- GaAs(110) with OH on every surface Ga and H on every surface As, one per atom, reaction O-H* + Ti(NMe2)4 → O-Ti(NMe2)3* + HNMe2 (first ligand exchange), surface cell area 1.35 nm²: RPBE//r2SCAN+rVV10 (remark: r2SCAN+rVV10 missed its lab check on barriers; the path ends above the lowest product, and the step's own rise may be far lower) maximum uphill energy along the full pathway through desorption, from any state to any later one 1.20 eV
- inward diffusion of N at the Al-terminated gamma-TiAl(110) surface, indices of the four-atom cell, the most weakly bound atom of an adsorbed layer of 4.4 N atoms/nm² (3 per cell), with the others left on the surface, from its most stable site on the surface to that up to 2.15 Å deep: BEEF-vdW on rescaled rev-vdW-DF2 geometries (remark: not checked against measurements; the shallow and deep sites lie at nearly one depth) zero-point-exclusive overall barrier height 0.89 eV
- Si(111) with a monolayer of H (one on each outermost Si atom), etch step (*Si)SiH2F + H(g) → *Si• + SiH3F(g) (H• breaking the last Si-Si back bond), 1.15 nm² supercell: HSE06-D3(BJ)//r2SCAN+rVV10 with a ωB97M-V cluster correction (remark: r2SCAN+rVV10 missed its lab check on barriers; no saddle was found; semilocal DFT tends to lower or remove radicals' barriers) largest forward energy span between any two states of the reaction profile, including desorption 0.25 eV
- outward diffusion of H at the Si-terminated MnP-type RhSi(011) surface, axes b < a < c, the most weakly bound atom of an adsorbed layer of 10.1 H atoms/nm² (8 per cell), with the others left on the surface, from its most stable site up to 2.15 Å deep to that on the surface: rev-vdW-DF2 (remark: not checked against measurements) zero-point-exclusive overall barrier height 0.14 eV, barrier zero-point correction ΔZPE 0.02 eV, pre-exponential factor k$_{0}$ of the rate coefficient at 300 °C 8.5e+12 s⁻¹
- hydroxylated anatase TiO2(001), with 4.7 terminal OH per nm², reaction O-H* + Si2Cl6 → O-Si(SiCl3)Cl2* + HCl (first ligand exchange; SiCl3 = trichlorosilyl), 1.28 nm² cell: RPBE//r2SCAN+rVV10 (remark: r2SCAN+rVV10 missed its lab check on barriers; other bonds change too; the path ends above the lowest product, and the step's own rise may be far lower; the saddle may be that of another motion) maximum uphill energy along the full pathway through desorption, from any state to any later one 1.19 eV
- inward diffusion of H at the Mo(110) surface, the most weakly bound atom of an adsorbed layer of 10.7 H atoms/nm² (6 per cell), with the others left on the surface, from its most stable site on the surface to that up to 2.15 Å deep: BEEF-vdW on rescaled rev-vdW-DF2 geometries (remark: not checked against measurements; the saddle leads to a state with another adatom moved) zero-point-exclusive overall barrier height 1.08 eV
- YF3(010), ligand transfer F* + Sn(acac)2 → acac* + SnF(acac), which hands acac to a top Y atom (originally bonded to 8 F), 1.66 nm² cell: ωB97M-V//r2SCAN+rVV10 (remark: r2SCAN+rVV10 missed its lab check on barriers; a lower path may exist; a more strongly bound state lies off this path) effective activation energy E$_{a}$,eff (largest uphill climb from any state to a later one, desorption included) 1.37 eV
- α-cristobalite SiO2(101) with 4.9 single silanols per nm², reaction O-Al(OiPr)2* + H2O → O-Al(OH)(OiPr)* + iPrOH (co-reactant's ligand exchange; following O-H* + Al(OiPr)3 → O-Al(OiPr)2* + iPrOH; the grafted Al is bonded to one O and one OH of the surface), 1.63 nm² cell: rev-vdW-DF2//r2SCAN+rVV10 (remark: r2SCAN+rVV10 missed its lab check on barriers; the path ends above the lowest product, and the step's own rise may be far lower) maximum rise in energy from any state to a later one on the full reaction and desorption profile 2.11 eV